First-principles data

GaMg2Rh (P63/mmc, no. 194), substitutional lead on the gallium site (PbGa), 1 out of 8
functional: PBEsol
remark: doubtful
substitution energy: 1.0 eV

Cu3Au-type CrPt3, substitutional copper on the platinum site (CuPt), 1 out of 24
functional: r2SCAN
substitution energy: 0.1 eV

Ag2TlAlS4 (I-4), Si substituting for Al, 1 in 4
functional: MS-PBEl
remark: doubtful: it includes the strain energy of another functional's geometry
substitution energy: 1.7 eV

CuMg4Y (Cmmm, no. 65), substitutional calcium on the magnesium site (CaMg) (site 6 of 6), 1 out of 32
functional: PBEsol
substitution energy: 0.3 eV

Cd3Se2Te (Fdd2, no. 43), substitutional arsenic on the selenium site (AsSe) (site 2 of 3), 1 out of 8
functional: HSE06
remark: doubtful: it includes the strain energy of another functional's geometry
substitution energy: 2.3 eV

bcc elemental tantalum, copper at a substitutional site (CuTa), 1 out of 32
functional: r2SCAN
substitution energy: 0.7 eV

Ca5Au4In (P4/mmm), Zn substituting for Au (site 2 of 2), 1 in 16
functional: r2SCAN
substitution energy: 1.2 eV

monoclinic C5Nb6, substitutional lead on the niobium site (PbNb) (site 2 of 2), 1 out of 18
functional: TM
remark: doubtful: it includes the strain energy of another functional's geometry
substitution energy: 6.8 eV

RuSi2Ta2 (C2/m, no. 12), substitutional silver on the ruthenium site (AgRu), 1 out of 6
functional: PET-OMat-S+D3(BJ) (machine-learned potential)
substitution energy: 2.7 eV

monoclinic indium orthovanadate (C2/m, no. 12), substitutional gallium on the indium site (Ga_{In}) (site 2 of 2), 1 out of 4
functional: HSE06
substitution energy: -0.1 eV

GaInN2 (Pm, no. 6), substitutional silicon on the gallium site (SiGa) (site 2 of 3), 1 out of 6
functional: SevenNet-0 (machine-learned potential)
substitution energy: -1.4 eV

Ba3Pd7Ag2 (C2/m), Zn substituting for Ag, 1 in 6
functional: PET-OMAD-S (machine-learned potential)
substitution energy: -0.8 eV

sulvanite-type copper tantalum telluride, substitutional phosphorus on the tellurium site (PTe), 1 out of 16
functional: PET-MAD-S 1.6 (machine-learned potential)
substitution energy: 0.5 eV

B2F8Sr (C2/m, no. 12), substitutional aluminum on the boron site (AlB), 1 out of 8
functional: HSE06
remark: doubtful: it includes the strain energy of another functional's geometry
substitution energy: -1.9 eV

Cu3Au-type Ni3Pt, substitutional gold on the platinum site (AuPt), 1 out of 8
functional: SevenNet-l3i5 (machine-learned potential)
substitution energy: 0.8 eV

Al2GaInO6 (R3m, no. 160), substitutional germanium on the gallium site (GeGa), 1 out of 4
functional: PET-OMat-S+D3(BJ) (machine-learned potential)
substitution energy: 1.6 eV

hafnium triselenide (HfSe3) (P21/m, no. 11), substitutional beryllium on the selenium site (BeSe) (site 3 of 3), 1 out of 24
functional: HSE06+D3(BJ)
remark: doubtful: it includes the strain energy of another functional's geometry
substitution energy: 2.2 eV

IrMgP (Pnma, no. 62), substitutional zinc on the magnesium site (ZnMg), 1 out of 8
functional: PET-OMAD-S (machine-learned potential)
substitution energy: 1.1 eV

AsNb5P5Ta (P1, no. 1), substitutional lead on the arsenic site (PbAs), 1 out of 4
functional: r2SCAN+SOC
remark: doubtful: it includes the strain energy of another functional's geometry
substitution energy: 3.6 eV

Ba2HfLaO6 (C2/m, no. 12), substitutional niobium on the hafnium site (NbHf), 1 out of 4
functional: PBEsol
substitution energy: -0.7 eV

tetra-auricupride (AuCu), substitutional vanadium on the copper site, 1 out of 16
functional: MACE-MPA-0 (machine-learned potential)
substitution energy: 0.6 eV

Al2CoCu3Ti2 (Pm, no. 6), substitutional gallium on the aluminum site (GaAl) (5-fold site), 1 out of 8
functional: r2SCAN
substitution energy: 0.1 eV

1T-platinum ditelluride, substitutional zinc on the platinum site (ZnPt), 1 out of 9
functional: HSE06
substitution energy: 1.2 eV

AuCu3 (Pmmm, no. 47), substitutional lithium on the gold site (LiAu), 1 out of 8
functional: r2SCAN
substitution energy: -0.3 eV

AlIn2N6Sc3 (P-3m1, no. 164), substitutional carbon on the nitrogen site (CN) (site 3 of 3), 1 out of 18
functional: r2SCAN
substitution energy: 3.9 eV

L12 Ir3Nb, substitutional molybdenum on the iridium site (MoIr), 1 out of 24
functional: PBEsol
substitution energy: 1.0 eV

Hf2S8VZr (P2/m, no. 10), substitutional phosphorus on the sulfur site (P_{S}) (next to 2 Hf and 1 V), 1 out of 16
functional: HSE06+D3(BJ)
remark: doubtful: it includes the strain energy of another functional's geometry
substitution energy: 2.5 eV

Ge3Si (P21/m, no. 11), substitutional antimony on the germanium site (SbGe) (site 4 of 6), 1 out of 24
functional: PBEsol
substitution energy: 0.8 eV

Ir3La2Si4Ti (C222, no. 21), substitutional zinc on the silicon site (ZnSi) (site 2 of 3), 1 out of 12
functional: PBEsol
substitution energy: 1.4 eV

CdTe2Zn (R3m, no. 160), substitutional indium on the zinc site (InZn), 1 out of 7
functional: OFR2
remark: doubtful: it includes the strain energy of another functional's geometry
substitution energy: 0.8 eV

AuIr2Ti2 (P4/mbm, no. 127), substitutional palladium on the iridium site (PdIr), 1 out of 12
functional: PET-OMat-S (machine-learned potential)
substitution energy: 0.2 eV

SSeTe2W2 (P3m1, no. 156), substitutional chlorine on the sulfur site (ClS), 1 out of 4
functional: rev-vdW-DF2
substitution energy: 1.4 eV